Computed values

A Ga atom (bonded to 5 O; to 4 O without the defect; 2.66 Å from the defect) at interstitial H (charge -1; as a hydroxyl; nearest metals Zn at 2.5 Å, Zn at 2.6 Å, Ga at 2.7 Å, Zn at 2.8 Å and Ga at 3.2 Å) in InGaZnO4 (amorphous, quench rate = 3 K/ps) was studied in LAK on r²SCAN geometries (remark: such values missed their lab check; a learned potential made the glass; metals trap two of the electrons, and in HSE06 such forms are almost never as stable as charge +1; includes a lasting rearrangement of the glass), where its quadrupole coupling C_Q of ⁷¹Ga equals -6.2 MHz.